According to AMSET without the carriers' screening of phonons (r²SCAN's bands fitted to HSE06's, with spin-orbit coupling), TlScTe2 (space group R-3m) (temperature: 600, bands: hse06, carriers: electrons, doping: 19) has a μn at 600 K from AMSET of 8 cm² V⁻¹ s⁻¹, an AMSET electron mobility along the second-best axis at 600 K of 12 cm² V⁻¹ s⁻¹, a relative contribution of polar optical phonons to electron scattering in the pure crystal at 600 K of 97 %, a 1/τ_POP (electrons, pure crystal, 600 K) of 259.2 per ps, an electron mobility at n = 10¹⁹ cm⁻³ and 600 K (AMSET) of 8 cm² V⁻¹ s⁻¹ and an electrical conductivity σ calculated with AMSET for 10¹⁹ cm⁻³ electron doping at 600 K of 16 S/cm. According to AMSET without the carriers' screening of phonons (r²SCAN's bands fitted to HSE06's, with spin-orbit coupling), AgScSe2 (space group R-3m) (temperature: 600, bands: hse06, carriers: electrons, doping: 19) has a μn at 600 K from AMSET of 4 cm² V⁻¹ s⁻¹, an AMSET electron mobility along the second-best axis at 600 K of 6 cm² V⁻¹ s⁻¹, a relative contribution of polar optical phonons to electron scattering in the pure crystal at 600 K of 96 %, a 1/τ_POP (electrons, pure crystal, 600 K) of 331.6 per ps, an electron mobility at n = 10¹⁹ cm⁻³ and 600 K (AMSET) of 4 cm² V⁻¹ s⁻¹ and an electrical conductivity σ calculated with AMSET for 10¹⁹ cm⁻³ electron doping at 600 K of 7.00 S/cm.